Q: What does r²SCAN give for ordered Mg0.75Zn0.25O (I-43m, No. 217)?
A: The density is 4.47 g/cm³, the energy above competing phases is 24 meV/atom and the cohesive energy is 4.86 eV/atom.

Q: What does r²SCAN give for V8Ag7O24 (P1, No. 1)?
A: The density is 5.21 g/cm³, the cohesive energy is 5.09 eV/atom and the states at Fermi level is 0.175 per eV per atom.

Task: estimate the r²SCAN result for Ni8LaP2 (C2/m, No. 12).
Answer: density 8.10 g/cm³, energy above competing phases 32 meV/atom, cohesive energy 4.84 eV/atom and states at Fermi level 0.59 per eV per atom

Task: estimate the r2SCAN+rVV10 result for V7Te10 (C2/m, No. 12).
Answer: density 6.56 g/cm³, energy above competing phases 22 meV/atom, cohesive energy 4.07 eV/atom and states at Fermi level 0.45 per eV per atom

Q: What does r²SCAN give for EuZn7Ni8C32N32 (I-42m, No. 121)?
A: The density is 2.16 g/cm³, the energy above competing phases is 252 meV/atom and the cohesive energy is 5.44 eV/atom.

Q: What does r²SCAN give for Al8Tc9Ge10 (I4mm, No. 107)?
A: The density is 7.92 g/cm³, the energy above competing phases is 22 meV/atom, the cohesive energy is 5.00 eV/atom and the states at Fermi level is 0.18 per eV per atom.

Task: estimate the r²SCAN result for CuGeSbI3 (P-3m1, No. 164).
Answer: density 5.14 g/cm³, energy above competing phases 46 meV/atom and cohesive energy 2.56 eV/atom

Q: What does r²SCAN give for Ir (Cm, No. 8)?
A: The density is 19.44 g/cm³, the energy above competing phases is 340 meV/atom, the cohesive energy is 6.78 eV/atom and the states at Fermi level is 0.98 per eV per atom.
As measured, Ir (Fm-3m) has a density of 22.5 g/cm³ (given as specific gravity). As measured, Ir (fcc, Fm-3m) has a cohesive energy of 6.94 eV per atom.

Task: estimate the rev-vdW-DF2 result for epsilon-InSe.
Answer: density 5.39 g/cm³ and energy above competing phases -19 meV/atom
When InSe (rhombohedral, R3m) is measured, the density is 5.59 g/cm³.

Task: estimate the r²SCAN result for SnCu2BaS4 (I222, No. 23).
Answer: density 4.35 g/cm³, energy above competing phases 36 meV/atom and cohesive energy 4.04 eV/atom
As measured, SnCu2BaS4 (trigonal, P31) has a density of 4.532 g/cm³ (directly measured density).

Task: estimate the r2SCAN+U+rVV10 result for Mn2Si4O11 (P-1, No. 2).
Answer: density 2.86 g/cm³ and energy above competing phases 122 meV/atom

Q: What does r²SCAN give for RuPdF6 (R-3, No. 148)?
A: The density is 5.09 g/cm³, the energy above competing phases is -49 meV/atom and the cohesive energy is 3.74 eV/atom.